Crystal	System	Theory	Remark	Stable charge state q for EF at valence-band maximum of β-Ga2O3 [e]	Stable charge state at EF = CBM of β-Ga2O3 [e]
N on O's site near the interface of amorphous Al2O3 on β-Ga2O3(-201)	5.9 Å into β-Ga2O3 from interface 1	HISS	one site in one model; shallow levels aren't counted	1	-1